Computed values

Formula	System	Theory	Remark	Electron affinity (EA) [eV]
ZrSSe	isolated sheet	HSE03	-	5.01
WMoS4	isolated sheet, in-plane strain: +0.75%, biaxial	r2SCAN	-	4.36
SnGeO4	sheet, +0.8% uniaxial strain along a shortest lattice vector	rSCAN	-	5.42
Mg2Cd2I5Cl3	isolated sheet	LDA	-	4.02
MgSn2O3	isolated sheet	PBE0@PBE	-	2.04
BiSbTe3	isolated sheet	PBE	-	4.38
In2SeS	isolated sheet	PBE+D3(BJ)	doubtful	4.41
indium monosulfide	isolated sheet	r²SCAN+rVV10	-	3.63